Simulation summary

## reaction Ru(chd)(CO)2* → Ru(CO)2* + chd* on Al/Ru-terminated RuAl(110), chd: 1,3-cyclohexadiene
harmonic transition-state theory on r2SCAN+rVV10//rev-vdW-DF2 results
remark: the same calculation in rev-vdW-DF2 missed its lab check on barriers; DFT didn't follow the whole path; the slab's lower magnetic state isn't used
decadic logarithm of the forward rate coefficient in s⁻¹ at 200 °C: 2.0
decadic logarithm of the forward rate coefficient in s⁻¹ at 300 °C: 4.0
decadic logarithm of the forward rate coefficient in s⁻¹ at 400 °C: 5.4
300 °C reverse rate constant per site at unit coverages, log10(k/s⁻¹): 3.4

## gaseous AsOBr3, name: tribromooxoarsenic
binary-encounter-Bethe (BEB) theory on G0W0 levels//ωB97X-D3(BJ) results
remark: not checked against measurements
electron-impact ionisation rate coefficient for Maxwellian electrons at kT = 2 eV: 3.6e-16 m³/s
electron-impact ionisation rate coefficient for Maxwellian electrons at kT = 3 eV: 3.4e-15 m³/s
electron-impact ionisation rate coefficient for Maxwellian electrons at kT = 5 eV: 2.4e-14 m³/s
electron-impact ionisation rate coefficient for Maxwellian electrons at kT = 10 eV: 1.2e-13 m³/s

## amorphous indium-gallium oxide (1:5 In:Ga), O atom (bonded to 3 Ga; 3.33 Å from the defect) at an O vacancy holding one H (charge +1; as H on metal; the missing O was bonded to 3 Ga; nearest metals Ga at 1.8 Å, Ga at 1.9 Å, Ga at 2.2 Å, Ga at 3.6 Å and Ga at 3.8 Å)
r²SCAN results
remark: such values missed their lab check; a learned potential made the glass
¹⁷O quadrupolar coupling constant C_Q: 5.84 MHz
electric field gradient asymmetry parameter: 0.34

## α-Al2O3(0001) hydroxylated to 15.3 bridging OH/nm², reaction O-H* + O-Ti(OH)3* → (O)2Ti(OH)2* + H2O (condensation; following O-H* + TiCl4 → O-TiCl3* + HCl and then O-TiCl3* + H2O → O-TiCl2(OH)* + HCl and then O-TiCl2(OH)* + H2O → O-TiCl(OH)2* + HCl and then O-TiCl(OH)2* + H2O → O-Ti(OH)3* + HCl; the grafted Ti is bonded to one O and two OH of the surface), calculated in a cell of 1.37 square nanometers
transition-state theory on rev-vdW-DF2//r2SCAN+rVV10 results
remark: not checked against measurements; the products lie above the transition state
common logarithm of the barrier-crossing rate coefficient in s⁻¹ at 100 °C: 6.7
common logarithm of the barrier-crossing rate coefficient in s⁻¹ at 200 °C: 8.0
common logarithm of the barrier-crossing rate coefficient in s⁻¹ at 300 °C: 8.8
common logarithm of the barrier-crossing rate coefficient in s⁻¹ at 400 °C: 9.4

## adsorbate-free Ta(110), surface Ta atom (bonded to 10 Ta, and to C of the adsorbate; level with the adsorbate-free surface's top heavy atom; one of 3 alike) beside intact adsorbed aniline, adsorbed at an areal density of 0.81/nm²
r2SCAN on r2SCAN+rVV10 geometries results
Bader atomic charge q(Ta) in the electronic ground state: 0.04 e
Bader charge on core-ionised Ta, counting the hole's positive charge: -0.66 e

## H2O2-mediated V–O bond scission in the V2O5 model cluster VO(OH)2-OVO(OH)2 in water without cleavage of the etchant's O–O bond, 3 extra explicit H2O, [etchant] = 1 M, incoming ligand coordinates to the metal first
PBE0-D3(BJ)/SMD//B3LYP-D4 results
remark: this method missed its lab check; includes the metal's uptake of water; the metal may hold too few waters; forms with a further bridge, which can be much lower, were left out
relative free energy of the bond-intact second intermediate bearing a new non-aqua ligand on the metal (25 °C, sum of isolated reactants set to zero): 3.1 kJ/mol
G(TS3, H transfer) − G(isolated reactants) at 25 °C: 18.5 kJ/mol

## bare θ-TaN(0001), ending in Ta, Cl atom (bonded to 3 Ta of the surface) of reacted SiMe3Cl (split into C2H6Si (on Ta), CH3 (on Ta) and Cl (on Ta)), adsorbed at an areal density of 1.12/nm²
r2SCAN on r2SCAN+rVV10 geometries results
remark: the surface is metastable, as it has a lower form; other products may be lower
Bader atomic charge q(Cl) in the electronic ground state: -0.73 e
Bader charge on core-ionised Cl, counting the hole's positive charge: -0.19 e
increase in the adsorbate's Bader electron population with the core hole (an overestimate of the charge transfer): 0.58

## hexagonal tantalum disilicide (space group #180), V_Ta–H complex
PBEsol on rescaled r2SCAN geometries results
remark: not checked against measurements
log₁₀ c_v for 50% H trapping at 100 °C (c_v in vacancies per host atom): -8.2
log₁₀ c_v for 50% H trapping at 400 °C (c_v in vacancies per host atom): -4.9
log₁₀ c_v for 50% H trapping at 800 °C (c_v in vacancies per host atom): -3.4

## a-SiO2 (4.1 OH/nm²), band of the O-H stretch of hydrogen-bonded OH bonded to Ru and Si (one mode per cell) at the reacting site before the step O-H* + O-Ru(EtCp)* → (O)2Ru* + EtCpH (earlier: Ru(EtCp)(dmpd) binds at O-H and loses dmpd as Hdmpd; dmpd = 2,4-dimethylpentadienyl), cell covering 1.5 square nanometres
GGA-PBEsol results
remark: not checked against measurements; one small patch, and a learned potential made the glass
IR intensity per cell with the field normal to the surface: 90 km/mol

## alpha-gallium nitride, B-for-Ga substitution paired with a Ga interstitial, charge 0, spin 1/2, about Cs symmetry, nucleus: N with 4 Ga at 1.91 to 1.98 Å, 2.66 Å from the atom with the most spin, mean of 2 alike
PBEsol on HSE06 geometries results
¹⁴N isotropic hyperfine coupling constant: 4.32 MHz
¹⁴N dipolar HFCC A_dip (A∥ = A_iso + 2A_dip): 0.59 MHz
¹⁴N NQCC: -0.90 MHz
site spin magnetisation (Voronoi-cell integration): 0.012 electrons

## the aqueous cleavage of the Ge-O bond of Ge(GeH3)3-OGeH3 (a cluster model of germanium's native oxide) by H3PO4, 3 further explicit waters, etchant at 1 mol/L, associative path
ωB97M-V/C-PCM//B3LYP-D4 results
remark: this method missed its lab check
ΔG of the reactant complex vs. separated reactants (25 °C): 22.5 kJ/mol
Gibbs energy of activation Δ‡G for TS1 measured from the isolated reactants (formation of the Ge-O bond, 25 °C): 76.0 kJ/mol
ΔG of the adduct intermediate with respect to the separate reactants at 25 °C: 27.5 kJ/mol
Gibbs free energy of the product complex relative to the separated reactants at 25 °C: -0.3 kJ/mol

## an SnS-type monolayer of SiGeSe2 (Si and Se above, Ge and Se below), relaxed from a polar start
GGA-PBEsol results
remark: not checked against measurements; another form is lower than the polar one
calculated band gap: 0.60 eV